Calculated properties

[r2SCAN+rVV10] a free-standing (-111) film of 8 cation layers cut from monoclinic (P21/c) Hf0.5Zr0.5O2, Hf and Zr in alternate planes, bare (remark: not checked against measurements): mean M–(μ_2-O) bond distance on the face with the higher vacuum energy level = 1.98 Å, Bader charge averaged over O atoms bound to 2 cations on the face of higher vacuum level = -1.21 e, mean M–(μ_3-O) bond distance on the face with the higher vacuum energy level = 2.14 Å, Bader charge averaged over O atoms bound to 3 cations on the face of higher vacuum level = -1.33 e, mean M–(μ_4-O) bond distance on the face with the higher vacuum energy level = 2.19 Å, Bader charge averaged over O atoms bound to 4 cations on the face of higher vacuum level = -1.36 e
[r2SCAN+rVV10] free-standing (111) slab of polar orthorhombic (Pca21) HfO2 with 4 cation layers, polar along c, 1×2 lateral cell, O²⁻ excess on the positive face and equal deficit on the negative face, each 1 per 90 Å² (remark: not checked against measurements): average M–O_2c bond length on the negative polar face = 2.00 Å, mean Bader charge on O atoms coordinated to 2 cations on the negatively poled surface = -1.27 e, average M–O_3c bond length on the negative polar face = 2.15 Å, mean Bader charge on O atoms coordinated to 3 cations on the negatively poled surface = -1.33 e, average M–O_4c bond length on the negative polar face = 2.17 Å, mean Bader charge on O atoms coordinated to 4 cations on the negatively poled surface = -1.34 e
[r2SCAN+rVV10] free-standing (101) slab of polar orthorhombic (Pca21) ZrO2 with 4 cation layers, polar along c, 1×2 lateral cell, O²⁻ excess on the positive face and equal deficit on the negative face, each 1 per 74 Å² (remark: not checked against measurements; it may have no barrier to the lower form; only metastable): mean cation–O bond length for 2-coordinate O on the positively polarized surface = 2.02 Å, average Bader charge on O atoms bonded to 2 cations at the positively polarized surface = -1.25 e, mean cation–O bond length for 3-coordinate O on the positively polarized surface = 2.17 Å, average Bader charge on O atoms bonded to 3 cations at the positively polarized surface = -1.33 e